Formula	Case	Method	Remark	Shortest adsorbate–surface Cl–Zr distance [angstrom]
atomic Cl adsorbed on bare monoclinic ZrO2(001)	coverage 0.93 per nm²	r2SCAN+rVV10	the surface is metastable, as it has a lower form; a bond of the surface opens	2.53